DFT results

| Compound | Symmetry | System | Functional | Remark | Surface energy per unit area [J/m2] |
|---|---|---|---|---|---|
| Ni6GeB2(100) slab | Immm | non-spin-polarized | r2SCAN meta-GGA | - | 1.8 |
| Sr2GeN2 | P42/mbc | (110) surface | r2SCAN meta-GGA | - | 0.7 |
| Ti3O | Pmma | (001) surface | r2SCAN meta-GGA | - | 2.2 |
| PbInTeI(100) slab | C2/m | - | r²SCAN+rVV10 | - | 0.2 |
| HfTi3O8(120) slab | P-1 | - | r²SCAN+rVV10 | - | 1.0 |
| Zr6SiBr8Cl4(011) slab | P-1 | - | r2SCAN meta-GGA | - | 0.1 |
| Sc3RhO6(11-20) slab | R-3 | - | r2SCAN meta-GGA | may be polar | 1.7 |
| Mg3Sn5O13(100) slab | P-1 | - | r²SCAN+rVV10 | - | 1.4 |
| Nb2BC(111) slab | Cmcm | - | r²SCAN+rVV10 | - | 2.6 |
| KRu4Ga2As2 | I4/mmm | (001) surface | r²SCAN+rVV10 | - | 0.6 |
| beryllium aluminate(310) slab | Fd-3m | - | r2SCAN meta-GGA | may be polar | 2.1 |
| Ca2Bi2O7(110) slab | Fd-3m | - | r2SCAN meta-GGA | - | 1.0 |
| ZnIn2Se2S2(110) slab | F-43m | - | r2SCAN meta-GGA | - | 0.5 |
| CoNi3As8(0001) slab | R-3 | non-spin-polarized | r2SCAN meta-GGA | - | 1.2 |
| CdBe4Te5(101) slab | I-4m2 | - | r²SCAN+rVV10 | may be polar | 0.6 |
| Y3AlO6 | R-3 | (21-31) surface | r2SCAN meta-GGA | - | 1.3 |